{"compound": "Hf3TiN4", "space_group": "Pm-3m", "method": "DFT (PBE)", "mean density of states in a window of roughly ±0.2 eV centred on E_F [states/eV per atom]": 0.385}
{"compound": "TiNbN2", "space_group": "P4/mmm, tetragonal", "method": "r2SCAN meta-GGA", "mean density of states in a window of roughly ±0.2 eV centred on E_F [states/eV per atom]": 0.451}